Simulation summary

Ba2GdCmO6 (Fm-3m) / r²SCAN / electrons per atom (filled shells, Ba 5p): 5.9 / band centre from the Fermi level (filled shells, Ba 5p): -12.50 eV / electrons per atom (filled shells, Gd 5d): 1.3 / band centre from the Fermi level (filled shells, Gd 5d): -3.48 eV / electrons per atom (filled shells, Gd 4f): 7.0 / band centre from the Fermi level (filled shells, Gd 4f): -2.90 eV
lanthanum palladium arsenide La₂Pd₆As₃ (P-62m, no. 189) / r²SCAN / electrons per atom (filled shells, As 4s): 1.5 / band centre from the Fermi level (filled shells, As 4s): -11.99 eV / electrons per atom (filled shells, As 4p): 3.6 / band centre from the Fermi level (filled shells, As 4p): -4.16 eV
La₁₆Co₅Ir₃ intermetallic (Cm, no. 8) / r²SCAN / electrons per atom (filled shells, La 5d): 2.1 / band centre from the Fermi level (filled shells, La 5d): -1.79 eV / electrons per atom (filled shells, La 4f): 0.2 / band centre from the Fermi level (filled shells, La 4f): -1.70 eV / electrons per atom (filled shells, Co 3d): 8.0 / band centre from the Fermi level (filled shells, Co 3d): -1.62 eV
lanthanum iron carbide La₃FeC₄ (C2/m, no. 12) / r²SCAN / electrons per atom (filled shells, La 5d): 2.0 / band centre from the Fermi level (filled shells, La 5d): -2.55 eV / electrons per atom (filled shells, La 4f): 0.2 / band centre from the Fermi level (filled shells, La 4f): -1.96 eV / electrons per atom (filled shells, Fe 3d): 6.8 / band centre from the Fermi level (filled shells, Fe 3d): -1.87 eV